DFT results

orthorhombic Sr(N3)2 (strontium diazide) [#70] by r2SCAN → closest N–N contact distance 1.17 angstrom, minimum strontium–nitrogen bond distance d_min 2.68 angstrom
monoclinic ordered CuAlTe0.5S1.5 [#5] by r2SCAN → minimum aluminum–sulfur bond distance d_min 2.27 angstrom, minimum copper–sulfur bond distance d_min 2.31 angstrom, minimum copper–tellurium bond distance d_min 2.56 angstrom
rhombohedral K2BaCr2O8 [#166] by r2SCAN → minimum chromium–oxygen bond distance d_min 1.64 angstrom, minimum barium–oxygen bond distance d_min 2.73 angstrom, minimum potassium–oxygen bond distance d_min 2.78 angstrom
RbLaW2O8 [C2/m] by r2SCAN → minimum tungsten–oxygen bond distance d_min 1.77 angstrom, minimum lanthanum–oxygen bond distance d_min 2.47 angstrom, minimum rubidium–oxygen bond distance d_min 2.68 angstrom
monoclinic PbTaF7 [#11] by r2SCAN → minimum tantalum–fluorine bond distance d_min 1.91 angstrom, minimum lead–fluorine bond distance d_min 2.48 angstrom
monoclinic SrPd2S4 [#11] by r2SCAN → closest S–S contact distance 2.09 angstrom, minimum palladium–sulfur bond distance d_min 2.33 angstrom, minimum strontium–sulfur bond distance d_min 3.01 angstrom
stannite CZSiS by r2SCAN → minimum silicon–sulfur bond distance d_min 2.15 angstrom, minimum copper–sulfur bond distance d_min 2.28 angstrom, minimum zinc–sulfur bond distance d_min 2.35 angstrom
SrB2C2 [I4/mcm] by r2SCAN → minimum boron–carbon bond distance d_min 1.54 angstrom, minimum strontium–carbon bond distance d_min 2.88 angstrom
orthorhombic Y2Si(PO4)2(P2O7) [#18] by r2SCAN → minimum phosphorus–oxygen bond distance d_min 1.49 angstrom, minimum silicon–oxygen bond distance d_min 1.62 angstrom, minimum yttrium–oxygen bond distance d_min 2.21 angstrom
orthorhombic NbNiAs2 [#62] by r2SCAN → minimum nickel–arsenic bond distance d_min 2.37 angstrom, minimum niobium–arsenic bond distance d_min 2.62 angstrom
double perovskite LiLa2SbO6 by r2SCAN → minimum antimony–oxygen bond distance d_min 1.98 angstrom, minimum lithium–oxygen bond distance d_min 2.14 angstrom, minimum lanthanum–oxygen bond distance d_min 2.41 angstrom
trigonal ordered Mg0.5Zn0.5Se0.5S0.5 [#156] by r2SCAN → minimum zinc–sulfur bond distance d_min 2.41 angstrom, minimum magnesium–sulfur bond distance d_min 2.45 angstrom, minimum zinc–selenium bond distance d_min 2.45 angstrom
trigonal CaMgNiF6 [#163] by r2SCAN+U → minimum magnesium–fluorine bond distance d_min 1.98 angstrom, minimum nickel–fluorine bond distance d_min 2.01 angstrom, minimum calcium–fluorine bond distance d_min 2.28 angstrom
RbAgUS3 [Cmcm] by r2SCAN+rVV10 → minimum silver–sulfur bond distance d_min 2.47 angstrom, minimum uranium–sulfur bond distance d_min 2.75 angstrom, minimum rubidium–sulfur bond distance d_min 3.32 angstrom
cubic K3IrH6 [#225] by r2SCAN → minimum iridium–hydrogen bond distance d_min 1.67 angstrom, minimum potassium–hydrogen bond distance d_min 2.50 angstrom
hexagonal SmNiP [#194] by r2SCAN → minimum nickel–phosphorus bond distance d_min 2.26 angstrom, minimum samarium–nickel bond distance d_min 3.00 angstrom, minimum samarium–phosphorus bond distance d_min 3.01 angstrom
trigonal SrCd2As2 [#164] by r2SCAN+rVV10 → minimum cadmium–arsenic bond distance d_min 2.72 angstrom, minimum strontium–arsenic bond distance d_min 3.17 angstrom
orthorhombic CoSbS (cobalt sulfoantimonide) [#61] by r2SCAN → minimum cobalt–sulfur bond distance d_min 2.27 angstrom, minimum cobalt–antimony bond distance d_min 2.51 angstrom
cubic SrY2O4 (strontium yttrate) [#227] by r2SCAN → minimum yttrium–oxygen bond distance d_min 2.29 angstrom, minimum strontium–oxygen bond distance d_min 2.40 angstrom
BaGa2H2 [P-3m1] by r2SCAN → minimum gallium–hydrogen bond distance d_min 1.67 angstrom, minimum barium–hydrogen bond distance d_min 2.69 angstrom
CdSe2O5 [C2/c] by r2SCAN → minimum selenium–oxygen bond distance d_min 1.66 angstrom, minimum cadmium–oxygen bond distance d_min 2.27 angstrom
triclinic AuIrF6 [#2] by r2SCAN → minimum iridium–fluorine bond distance d_min 1.90 angstrom, minimum gold–fluorine bond distance d_min 2.16 angstrom
trigonal Na2BaMg(PO4)2 [#147] by r2SCAN → minimum phosphorus–oxygen bond distance d_min 1.53 angstrom, minimum magnesium–oxygen bond distance d_min 2.07 angstrom, minimum sodium–oxygen bond distance d_min 2.39 angstrom, minimum barium–oxygen bond distance d_min 2.79 angstrom
trigonal Hf2N (dihafnium nitride) [#164] by r2SCAN → minimum hafnium–nitrogen bond distance d_min 2.26 angstrom